compound; symmetry; case; functional; remark; quadrupole coupling eQVzz/h of ⁶⁹Ga [MHz]; net spin on the atom (in its Voronoi cell) [electrons]
alpha-GaN; -; B_Ga-P_N complex, charge +1, spin 1/2, about Cs symmetry, nucleus: Ga with 3 N at 1.92 to 1.93 Å and 1 P at 2.25 Å, 2.25 Å from the atom with the most spin, mean of 2 alike; PBEsol on HSE06 geometries; this charge is never the stable one; 6.98; 0.010
beta-Ga2O3; C2/m; Zn_Ga-Li_i complex, charge +1, spin 1/2, on the Ga site with 4 O at a mean 1.84 Å, about C1 symmetry, nucleus: Ga with 4 O at 1.82 to 1.88 Å, 3.12 Å from the atom with the most spin; r2SCAN on HSE06 geometries; -; 21.7; -0.004